DFT-PBEsol gives a (110) slab of L21 NbRu2Al (6.5 Å film) a mean nearest-neighbour distance of 2.586 Å, a slab thickness between the outermost nuclei of 4.556 Å and a minimum nearest-neighbour distance of 2.541 Å.
r²SCAN+D3(BJ) gives a 2D slab of AuBr (P42/ncm) (3 layers) a mean nearest-neighbour distance of 2.477 Å, a z_max − z_min of the atomic positions of 16.64 Å and an average layer-to-layer distance of 6.323 Å.
DFT-PBEsol predicts that a (100) slab of Si2CN4 (Aea2) (5.5 Å film) has a mean nearest-neighbour distance of 1.465 Å, a slab thickness between the outermost nuclei of 4.203 Å and a minimum nearest-neighbour distance of 1.200 Å.
DFT (LDA) predicts that a (100) slab of Y4SeSTe4 (Imm2) (8.9 Å film) has a mean nearest-neighbour distance of 2.792 Å, a slab thickness between the outermost nuclei of 7.375 Å and a minimum nearest-neighbour distance of 2.452 Å.
r²SCAN+D3(BJ) predicts that a 2D slab of AlSe (C2/m) (3 layers) has a mean nearest-neighbour distance of 2.448 Å, a z_max − z_min of the atomic positions of 14.40 Å and an average layer-to-layer distance of 5.617 Å.
DFT-PBEsol gives the (111) surface of L12 TiPt3 (Pm-3m) (13.5 Å film) a mean nearest-neighbour distance of 2.655 Å, a slab thickness between the outermost nuclei of 11.26 Å and a minimum nearest-neighbour distance of 2.580 Å.
PBE+D3(BJ) gives a 2D slab of LuVAs2Cl2 (Pm) (2 layers) a mean nearest-neighbour distance of 2.453 Å, a z_max − z_min of the atomic positions of 9.819 Å and an average layer-to-layer distance of 6.251 Å.
DFT-PBE gives a (100) slab of YScO3 (Pnma) (11.5 Å film) a mean nearest-neighbour distance of 2.092 Å, a slab thickness between the outermost nuclei of 10.22 Å and a minimum nearest-neighbour distance of 1.984 Å.
DFT-PBEsol gives a (110) slab of zinc-blende TiC (11.6 Å film) a mean nearest-neighbour distance of 1.994 Å, a slab thickness between the outermost nuclei of 9.830 Å and a minimum nearest-neighbour distance of 1.961 Å.
DFT-PBEsol predicts that a (010) slab of Ni5CuAl6 (Cmmm) (12.2 Å film) has a mean nearest-neighbour distance of 2.451 Å, a slab thickness between the outermost nuclei of 10.38 Å and a minimum nearest-neighbour distance of 2.381 Å.
DFT-PBEsol predicts that the (100) surface of RuIrNiSi6 (Imm2) (5.8 Å film) has a mean nearest-neighbour distance of 2.344 Å, a slab thickness between the outermost nuclei of 3.979 Å and a minimum nearest-neighbour distance of 2.302 Å.
DFT (r2SCAN) gives a (010) slab of YIn2GaN4 (Cm) (7.1 Å film) a mean nearest-neighbour distance of 2.012 Å, a slab thickness between the outermost nuclei of 5.831 Å and a minimum nearest-neighbour distance of 1.850 Å.